DFT results

When the reaction P-O + HBr → P-Br + H-O of one molecule with one P-O bond in BPSG (Si28B6P4O75 model, Si:B:P = 14:3:2) (at one 1.56 Å bond picked for a low transition state, with the attacked P bonded to 4 O, and the leaving O to 1 B and 1 P at an angle of 110° to the bond, in the product) is calculated with r²SCAN+rVV10 (remark: the glass is a bond-switching model; other bonds change too), the Bader effective charge of the P being attacked is 3.32 e, the Bader charge q(O) of the leaving atom is -1.43 e, the Bader charge on the Br atom of the molecule is -0.30 e and the transferred-H Bader charge is 0.61 e.
We ran r²SCAN+rVV10 on the reaction P=O + HCl → P(Cl)-OH of one molecule with one P=O bond in phosphosilicate glass with one P to eight Si (modelled as Si32P4O74) (at one 1.45 Å bond picked as typical, with the attacked P bonded to O at 1.45, O at 1.57, O at 1.57 and O at 1.58 Å, and the double bond's O to 1 P, in the product) (remark: the glass is a bond-switching model) and found that its Bader effective charge of the P being attacked is 3.59 e, its q_Bader(double-bond O) is -1.38 e, its Bader charge on the Cl atom of the molecule is -0.59 e and its transferred-H Bader charge is 0.65 e.